Simulation summary

Task: estimate the HSE06 result for substitutional antimony on the titanium site (Sb_Ti) in Ag4TiTe4 [I-42m] (site fraction 1/4) (remark: doubtful: it includes the strain energy of another functional's geometry).
Answer: ΔE_sub 3.65 eV

Task: estimate the r2SCAN result for substitutional palladium on the tungsten site (Pd_W) in WGe2 [I4/mmm] (site fraction 1/9).
Answer: ΔE_sub 0.65 eV

Task: estimate the MACE-MPA-0 (machine-learned potential) result for substitutional yttrium on the barium site (Y_Ba) in tetragonal BaTiO3 (site fraction 1/8).
Answer: ΔE_sub -1.08 eV

Q: What does PET-OMat-S (machine-learned potential) give for substitutional platinum on the cobalt site (Pt_Co) in TaNbRu5Co [P4/mmm] (site fraction 1/4)?
A: The ΔE_sub is -1.00 eV.

Q: What does r2SCAN give for Cd substituting for Sn in MoSn2 [I4/mcm] (1 in 16)?
A: The ΔE_sub is 0.85 eV.

Q: What does r2SCAN give for V substituting for Ti in Hf3TiAs4 [P3m1] (1 in 4)?
A: The ΔE_sub is 1.03 eV.

Task: estimate the r2SCAN result for substitutional indium on the germanium site (In_Ge) (site 7 of 9) in Sn2Ge9Si [P3m1] (site fraction 1/36) (remark: doubtful).
Answer: ΔE_sub 0.43 eV

Q: What does PBEsol give for Ga substituting for Cd in Cu2CdSnTe4 [I-42m] (1 in 4) (remark: doubtful)?
A: The ΔE_sub is 0.35 eV.

Q: What does PBEsol give for Po substituting for Te in a sheet of Ti2TeSe6 (1 in 5)?
A: The ΔE_sub is -0.03 eV.

Task: estimate the PET-MAD-S 1.6 (machine-learned potential) result for Pd substituting for Au (5-fold site) in Sr2Au3Ga4Bi [C222] (1 in 9).
Answer: ΔE_sub -0.26 eV

Task: estimate the optB86b-vdW result for Fe substituting for Ni (12-fold site) in TiNi5Si [P4/mmm] (1 in 20) (remark: doubtful: it includes the strain energy of another functional's geometry).
Answer: ΔE_sub 0.43 eV

Q: What does SevenNet-0 (machine-learned potential) give for S substituting for O in CaCuO2 [P4/mmm] (1 in 16)?
A: The ΔE_sub is 2.42 eV.

Q: What does r2SCAN give for substitutional carbon on the nitrogen site (C_N) (site 3 of 7) in Y3Sc4N7 [Imm2] (site fraction 1/14)?
A: The ΔE_sub is 3.97 eV.

Task: estimate the PBEsol result for substitutional barium on the cesium site (Ba_Cs) in Cs2AsBr5 [I4mm] (site fraction 1/8).
Answer: ΔE_sub -0.61 eV

Q: What does SG4 give for substitutional scandium on the tantalum site (Sc_Ta) in Ta2VRh [P42/mmc] (site fraction 1/16) (remark: doubtful: it includes the strain energy of another functional's geometry)?
A: The ΔE_sub is 0.38 eV.

Q: What does HSE06 give for Cl substituting for Se (site 1 of 2) in Sc2Se3 [C2/m] (1 in 18) (remark: doubtful: it includes the strain energy of another functional's geometry)?
A: The ΔE_sub is 0.08 eV.